Simulation summary

At the r²SCAN+rVV10 level, Ag2CdSnSeS3 (Cm) shows a C44 of 18.6 GPa, a C55 of 15.2 GPa, a C66 of 6.2 GPa, a C15 of 0.5 GPa, a C25 of 1.5 GPa and a C35 of 1.3 GPa.
According to HSE06, monoclinic AlIn2BiS6 (C2/c) has a calculated direct band gap of 2.36 eV, a calculated band gap with SOC of 1.86 eV and a calculated min. direct gap (incl. SOC) of 2.06 eV.